Computed values

r2SCAN on r2SCAN+rVV10 geometries run on pristine molybdenum (110) substrate, N atom (bonded to H and 2 C, and to Mo of the surface) of intact adsorbed HNEt2, areal coverage of 0.89 per square nanometer finished: Q_Bader of N (ground state) = -1.18 e, final-state Bader charge of N, including the core-hole charge = -1.24 e, screening electrons gained by the adsorbate with the core hole (Bader count, which overstates charge transfer) = 0.44
r2SCAN meta-GGA run on Mo2C (space group Pbcn), interstitial N, most stable site, N takes a site of C and pushes that atom out, N next to 6 Mo and 1 C, host C displaced off the lattice sites finished: QTAIM atomic charge q(N) = -1.49 e, V_Bader(N) = 8.6 Å3
r2SCAN on r2SCAN+rVV10 geometries run on pristine titanium (0001) substrate, N atom (in C4H10NSi; bonded to 2 C and Si) of reacted SiMe2(NMe2)2 (split into C4H10NSi (on Ti), 2 × H (on Ti) and C2H6N (on Ti)), areal coverage of 0.84 per square nanometer (remark: other products may be lower; the hole is probably overscreened in this small cell) finished: final-state Bader charge of N, including the core-hole charge = -1.33 e, screening electrons gained by the adsorbate with the core hole (Bader count, which overstates charge transfer) = 0.65
r2SCAN on r2SCAN+rVV10 geometries run on pristine rhodium (111) substrate, N atom (bonded to 3 C and Al) of intact adsorbed AlH3(NMe3), areal coverage of 1.01 per square nanometer (remark: partly dissociated, with a bond stretched by over 18%; the hole is probably overscreened in this small cell) finished: final-state Bader charge of N, including the core-hole charge = -1.22 e, screening electrons gained by the adsorbate with the core hole (Bader count, which overstates charge transfer) = 0.51
r2SCAN on r2SCAN+rVV10 geometries run on amorphous Ta2O5 with 4.7 OH per nm², N atom (in C9H24N3Zr; bonded to 2 C and Zr; N-C 1.45 to 1.46 Å, N-Zr 2.07 Å) of the adsorbed product of the step O-H* + Zr(NEtMe)4 → O-Zr(NEtMe)3* + HNEtMe, coverage 0.79 per nm² (remark: one small patch, and a learned potential made the glass; the surface is metastable, as it has a lower form; the product may have lower forms) finished: Q_Bader of N (ground state) = -1.29 e, final-state Bader charge of N, including the core-hole charge = -1.20 e, screening electrons gained by the adsorbate with the core hole (Bader count, which overstates charge transfer) = 0.13
r2SCAN meta-GGA run on w-AlN, yttrium–hydrogen defect pair (Y_Al–H_i), in the q = +1 charge state finished: mean Bader charge on the 2 N atoms in the higher-valued of 2 groups at 3.2 Å from the defect centre = -2.26 e, q_Bader(N) averaged over 2 atoms 3.3 Å from the defect center = -2.39 e, q_Bader(Al) averaged over 3 atoms 3.8 Å from the defect center = 2.40 e
r2SCAN on r2SCAN+rVV10 geometries run on amorphous Al2O3 with 7.2 OH per nm², N atom (bonded to 2 C and Ta, and to Al of the surface) of intact adsorbed Ta(NMe2)5, coverage 0.45 per nm² (remark: one small patch, and a learned potential made the glass; the surface is metastable, as it has a lower form; partly dissociated, with a bond stretched by over 18%; at best metastable, as a reacted form is lower; a bond of the surface opens) finished: Q_Bader of N (ground state) = -1.39 e, final-state Bader charge of N, including the core-hole charge = -1.26 e, screening electrons gained by the adsorbate with the core hole (Bader count, which overstates charge transfer) = 0.12
r2SCAN meta-GGA run on BN (space group F-43m), Fe on B's site, charge +1 finished: q_Bader(N) averaged over 4 atoms 1.7 Å from the defect center = -1.82 e, q_Bader(B) averaged over 11 atoms 2.6 Å from the defect center = 2.19 e
r2SCAN on r2SCAN+rVV10 geometries run on bare TiN(100) surface, N atom (in H6NSi2; bonded to 2 Si, and to Ti of the surface) of the adsorbed product of the step SiH3(NSi2H6) → SiH3* + NSi2H6*, areal coverage of 0.86 per square nanometer (remark: the program warned about the relaxation's electronic state; the product may have lower forms) finished: Q_Bader of N (ground state) = -2.16 e, final-state Bader charge of N, including the core-hole charge = -1.67 e, screening electrons gained by the adsorbate with the core hole (Bader count, which overstates charge transfer) = 0.46
r2SCAN on r2SCAN+rVV10 geometries run on NH2-terminated α-cristobalite SiO2(101) (4.9 NH2/nm²), surface N atom (bonded to 3 H and Si; donating an H bond to Br, donating an H bond to N; 0.1 Å below the adsorbate-free surface's top heavy atom) beside reacted HBr (split into Br (with no bond to the surface) and H (on N)), areal coverage of 0.61 per square nanometer (remark: one of several forms of this termination; the surface is metastable, as it has a lower form; other products may be lower) finished: Q_Bader of N (ground state) = -1.54 e, final-state Bader charge of N, including the core-hole charge = -1.47 e
r2SCAN on r2SCAN+rVV10 geometries run on pristine copper (111) substrate, N atom (bonded to 2 C and Zr; N-C 1.45 Å, N-Zr 2.08 Å) of intact adsorbed Zr(NMe2)4, areal coverage of 0.67 per square nanometer (remark: the hole is probably overscreened in this small cell; a charge-transfer final state, so the main line may lie higher) finished: final-state Bader charge of N, including the core-hole charge = -1.19 e, screening electrons gained by the adsorbate with the core hole (Bader count, which overstates charge transfer) = 0.54
r2SCAN meta-GGA run on wurtzite GaN, boron–nitrogen defect pair (B_Ga–N_i), charge +3, atom: N with 2 N at 1.32 Å and 1 B at 1.47 Å, part of the defect finished: QTAIM atomic charge of N in the ground state = -0.49 e
r2SCAN on r2SCAN+rVV10 geometries run on pristine cobalt (0001) substrate, N atom (bonded to 2 C and Si; one of 3 alike) of intact adsorbed SiH(NMe2)3, areal coverage of 1.19 per square nanometer (remark: at best metastable, as a reacted form is lower) finished: Q_Bader of N (ground state) = -1.58 e, range of initial-state N 1s core-level shifts among like atoms (max − min) = 0.10 eV
r2SCAN on r2SCAN+rVV10 geometries run on hydroxylated anatase TiO2(001) surface (4.7 terminal OH/nm²), N atom (bonded to C and N, and to Ti of the surface) of intact adsorbed 1,2,4-triazole, areal coverage of 0.78 per square nanometer (remark: the real surface's full reconstruction is left out) finished: Q_Bader of N (ground state) = -0.82 e, final-state Bader charge of N, including the core-hole charge = -0.81 e, screening electrons gained by the adsorbate with the core hole (Bader count, which overstates charge transfer) = 0.17